Calculated properties

* CoAuCu (space group P3m1), at a pressure of 7.5 GPa: PW91 net spin moment 0.00 Bohr magnetons per atom
* Ba₃TaTi₂O₉ (space group P4/mmm), uniaxial ε_[110] = +2%, ε_⊥ = 0: PBE (remark: doubtful) net spin moment 0.04 Bohr magnetons per atom
* LaMnSi (space group P4/nmm), ferromagnetic order: LDA net spin moment 0.57 Bohr magnetons per atom; vs experimental value: LaMnSi (PbFCl type, P4/nmm): saturation moment per atom = 0.08 μB
* manganese tetraboride (MnB₄) (space group Pnnm), collinear AFM, moments changing sign from one (001) plane to the next: PBE net spin moment 0.00 Bohr magnetons per atom
* MnPS3, sheet, +1.5% biaxial strain in its plane: PBE+U net spin moment 1.00 Bohr magnetons per atom
* BaSrLaRuO6 (space group R3), -3% biaxial strain in the (0001) plane: PBE net spin moment 0.30 Bohr magnetons per atom
* CaMnFeBi₂ (space group I-4m2): PBEsol net spin moment 0.99 Bohr magnetons per atom
* MnTe (space group Fm-3m): PBEsol (remark: not the ground state) net spin moment 2.11 Bohr magnetons per atom